- triclinic Mo3WSe12 in P-1: r2SCAN lowest optical phonon frequency at Γ (imaginary shown as negative) 22.59 cm⁻¹
- rhombohedral SnZnTe2 in R3m, at a pressure of 1 GPa: rVV10 lowest optical phonon frequency at Γ (imaginary shown as negative) 29.98 cm⁻¹
- Sn2TaS3Te3 in P3m1: rVV10 lowest optical phonon frequency at Γ (imaginary shown as negative) 14.95 cm⁻¹
- tetragonal Ir2CdAl in P4/mmm: HSE03 lowest optical phonon frequency at Γ (imaginary shown as negative) 101.5 cm⁻¹
- rhombohedral Ag2PbGeCl6 in R3: HISS lowest optical phonon frequency at Γ (imaginary shown as negative) 29.25 cm⁻¹
- orthorhombic In2Ga3P3O3 in Pmm2: PBEsol lowest optical phonon frequency at Γ (imaginary shown as negative) -33.59 cm⁻¹
- orthorhombic La2PtCu in Amm2, (100) biaxial strain, ε = -3.6%: HSE06 lowest optical phonon frequency at Γ (imaginary shown as negative) 66.77 cm⁻¹
- Na2In2SeTe3 in C2: r2SCAN lowest optical phonon frequency at Γ (imaginary shown as negative) 36.76 cm⁻¹, ⟨ε∞⟩ 5.497, static refractive index n(0) averaged over directions 2.345
- NiAg5 in Cmmm, +0.75% biaxial strain in the (001) plane: MACE-MPA-0 (machine-learned potential) lowest optical phonon frequency at Γ (imaginary shown as negative) 82.98 cm⁻¹
- monoclinic Li2Hg2TeSe in C2/m: PBEsol lowest optical phonon frequency at Γ (imaginary shown as negative) 11.75 cm⁻¹
- fluorite-type PtSn2 in Fm-3m: PET-OMAD-S (machine-learned potential) lowest optical phonon frequency at Γ (imaginary shown as negative) 128.3 cm⁻¹
- Sc2Au3In2 in R-3m: MACE-MPA-0 (machine-learned potential) lowest optical phonon frequency at Γ (imaginary shown as negative) 45.12 cm⁻¹
- tetragonal InB4PSb4 in I-4: PBEsol lowest optical phonon frequency at Γ (imaginary shown as negative) 85.98 cm⁻¹
- cubic BeZn3S4 in P-43m, -0.8% strain applied along the [001] axis: LDA lowest optical phonon frequency at Γ (imaginary shown as negative) 95.81 cm⁻¹, ⟨ε∞⟩ 5.990, static refractive index n(0) averaged over directions 2.447, optical anisotropy Δn (ne − no) -0.009
- orthorhombic WMoPt2 in Pmm2: EAM (force field) lowest optical phonon frequency at Γ (imaginary shown as negative) 10.13 cm⁻¹
- Y4CS3 in I4/mmm: PBEsol lowest optical phonon frequency at Γ (imaginary shown as negative) 97.64 cm⁻¹, phonon contribution to the basal-plane electrical resistivity at 300 K 21.43 μΩ cm, c-axis ρe-ph at 300 K 29.49 μΩ cm, λep 0.432, electron mean free path at 300 K 7.225 nm
- Pt2IrAg in Pmmm: MACE-MPA-0 (machine-learned potential) lowest optical phonon frequency at Γ (imaginary shown as negative) 76.06 cm⁻¹
- rhombohedral FrYSe2 in R-3m, +1.6% strain applied along the [11-20] axis: PET-MAD-S 1.6 (machine-learned potential) lowest optical phonon frequency at Γ (imaginary shown as negative) 37.06 cm⁻¹
- KTlInTaSe4 in I222: r2SCAN+D3(BJ)-ATM lowest optical phonon frequency at Γ (imaginary shown as negative) 24.82 cm⁻¹, ⟨ε∞⟩ 6.609, static refractive index n(0) averaged over directions 2.571
- orthorhombic K2MgTe2 in Ibam: r2SCAN lowest optical phonon frequency at Γ (imaginary shown as negative) 44.88 cm⁻¹, ⟨ε∞⟩ 3.922, static refractive index n(0) averaged over directions 1.980
- tetragonal LiAgSc2S4 in I-4: PET-MAD-S 1.6 (machine-learned potential) lowest optical phonon frequency at Γ (imaginary shown as negative) 53.45 cm⁻¹
- GeSi6C7 in I-4m2: PET-OMAD-S (machine-learned potential) lowest optical phonon frequency at Γ (imaginary shown as negative) 143.3 cm⁻¹, isotropic average of the lattice thermal conductivity tensor at 300 K 214.3 W/(m K), lattice thermal conductivity perpendicular to the c axis at 300 K 267.6 W/(m K), directionally averaged lattice thermal conductivity at 300 K without isotope scattering 269.7 W/(m K)
- rhombohedral InAl3AsBi3 in R3m: r2SCAN lowest optical phonon frequency at Γ (imaginary shown as negative) 24.30 cm⁻¹
- orthorhombic BaLu2O4 in Cmcm: HSE12s lowest optical phonon frequency at Γ (imaginary shown as negative) 46.85 cm⁻¹